Calculated properties

Calculations on Ca2HfZrP4 (#10) with DFT-HSE06 yield a volume per atom of 21 A^3/atom.
With DFT-r2SCAN, we obtain for KCoO2 (#129) (remark: not the ground state) a formation energy of -1.4 eV/atom.
Calculations on Ta2NbRh (#123) with DFT-HSE06 yield a frequency of the lowest Γ-point optical mode (negative values denote imaginary frequencies) of 97.82 1/cm.
Calculations on Cd3HgZn2TeSe5 (#8) with PBEsol+D3(BJ) (remark: doubtful: it includes the strain energy of another functional's geometry) yield an energy of mixing ΔE_mix (reference states: Cd3HgZn2Te6 and Cd3HgZn2Se6, both in space group Cm) of 6.917 meV per atom.
With DFT (LDA), we obtain for AlB2N2P (#119) (at 10 gigapascals) a volume per atom of 9 A^3/atom.
With DFT-HSE06, we obtain for Al8PAs7 (#160) a calculated energy band gap of 2.1 eV.
With MACE-MPA-0 (machine-learned potential), we obtain for CdInAsS (R3m) an elastic constant C44 of 18.16 GPa, a νH of 0.336, a vL (polycrystal) of 3.997 km s⁻¹, a shear sound speed (polycrystalline) of 1.987 km s⁻¹ and a θD^el of 218.4 K.
With DFT-r2SCAN, we obtain for CsRb3Br3I (#38) a volume per atom of 46 A^3/atom.
With DFT-r2SCAN, we obtain for ZrPt2Ag (#123) a resistivity–mean free path product in the basal plane of 13.89 10⁻¹⁶ Ω m² and a ρ0 × λ (∥ c) of 27.10 10⁻¹⁶ Ω m².
With DFT-PBEsol, we obtain for Rb2LaAgI6 (#164) an average electronic part of the relative permittivity of 4.168, a zero-frequency electronic refractive index (directional average) of 2.042 and a birefringence n∥ − n⊥ relative to the optic axis of 0.033.
Calculations on MgZn3S2Se2 (R3m) with MACE-MPA-0 (machine-learned potential) (remark: without LO-TO splitting) yield a highest phonon wavenumber at q = 0 (without LO–TO splitting) of 295 1/cm.
With HSE12s, we obtain for Mo6SnPt (#200) a calculated energy band gap of 0.0 eV.
Calculations on Li2InGaTe4 (#82) (at 8 gigapascals) with SevenNet-0+D3(BJ) (machine-learned potential) (remark: doubtful: it relaxed to a cell whose proportions differ from the given one's by over 8%) yield a volume per atom of 25 A^3/atom.
With DFT-HSE06, we obtain for SrAl2HfO6 (#146) (remark: without LO-TO splitting) a highest phonon wavenumber at q = 0 (without LO–TO splitting) of 753 1/cm.
Calculations on ErSBr (#59) with HSE06+D3(BJ) yield a calculated energy band gap of 3.6 eV.
Calculations on AlB2P3 (#156) (uniaxial strain ε = +1.5% along [0001]) with DFT-PBEsol (remark: without LO-TO splitting) yield a highest phonon wavenumber at q = 0 (without LO–TO splitting) of 731 1/cm.
Calculations on MgVI4 (#166) (uniaxial strain ε = +2.4% along [11-20]) with SCAN+rVV10 yield a magnetic moment of 0.5 μ_B/atom.
With DFT-PBEsol, we obtain for TaW4Nb (Cmm2) an electronic DOS in a window of about ±0.2 eV centered on the Fermi energy of 0.492 states/eV per atom, a Voigt–Reuss–Hill shear modulus of 112.3 GPa, a Young's modulus (Voigt–Reuss–Hill average) of 296.2 GPa, a direction-averaged ωp of 6.399 eV, a direction-averaged ρλ of 9.426 10⁻¹⁶ Ω m² and a νH of 0.319.
Calculations on K2Pd2PtTe4 (C2/m) with DFT-HSE06 yield a formation energy of -0.8 eV/atom.
With DFT-HSE06, we obtain for ZrVAl2 (#123) (with the lattice vectors of TiVAl2) a calculated energy band gap of 0.0 eV.
With HISS, we obtain for InPb (#70) a volume per atom of 29 A^3/atom.
With DFT-PBEsol, we obtain for TaVPt6 (Cmmm) (+2.4% biaxial strain in the (001) plane) a volume per atom of 15 A^3/atom.
Calculations on Au2Cu3 (#166) with DFT-HSE06 (remark: doubtful: it includes the strain energy of another functional's geometry) yield a formation energy of 0.0 eV/atom.
With DFT (LDA), we obtain for MoSbBi (#139) (at 2 gigapascals) (remark: doubtful) an electronic DOS in a window of about ±0.2 eV centered on the Fermi energy of 0.550 states/eV per atom.